| Formula | System | Method | Remark | Zn 1s binding energy shift in the initial-state approximation, relative to the Zn mean in the pristine film [eV] | Defect-induced initial-state shift in the Zn 1s binding energy of the same atom [eV] |
|---|---|---|---|---|---|
| InGaZnO4 (amorphous) | Zn atom (bonded to 5 O; 3.58 Å from the defect) at interstitial H (charge +1; as a hydroxyl; nearest metals Zn at 2.5 Å, In at 2.6 Å, Ga at 3.0 Å, In at 3.0 Å and In at 3.2 Å) | r2SCAN | not checked against measurements; a learned potential made the glass; includes a lasting rearrangement of the glass; without the cell's charged background, about 0.2 eV higher per unit of positive charge; with the core hole its sign may differ | 0.03 | -0.01 |